First-principles data

trigonal V3S4Se2 in P3m1 by LAK -> total magnetic moment per atom 0.34 μB/atom
cubic MnTe (manganese monotelluride) in F-43m by GGA-PBEsol -> total magnetic moment per atom 2.44 μB/atom
hexagonal tricobalt nitride, uniaxial [0001] strain of +1.5%, laterally clamped by HSE06 (remark: doubtful: the cell isn't fully relaxed) -> total magnetic moment per atom 1.51 μB/atom
orthorhombic AlCoMoNi in Pmmm by WC -> total magnetic moment per atom 0.32 μB/atom